First-principles data

Task: estimate the r²SCAN result for Th3OsAs2 [P4/nmm].
Answer: magnetization M 0.00 Bohr magnetons per atom

Task: estimate the LDA result for Os₂KO₆ [P-31m].
Answer: magnetization M 0.00 Bohr magnetons per atom

Q: What does r²SCAN give for Ru₂SrGe₂ [Fddd]?
A: The magnetization M is 0.00 Bohr magnetons per atom.

Q: What does HSEsol give for Sn₃S₂I₂ [C2/m]?
A: The magnetization M is 0.00 Bohr magnetons per atom.

Task: estimate the r2SCANh result for AcO(N3) [P4/nmm].
Answer: magnetization M 0.00 Bohr magnetons per atom

Task: estimate the r²SCAN result for Ir₄NiGd [Pmmm].
Answer: magnetization M 1.14 Bohr magnetons per atom

Q: What does GGA-PBE give for PrCuTe2 [P21/c] (remark: 4f moments left out)?
A: The magnetization M is 0.00 Bohr magnetons per atom.

Q: What does r²SCAN give for Zn₂BeLi₃As₃ [Imm2]?
A: The magnetization M is 0.00 Bohr magnetons per atom.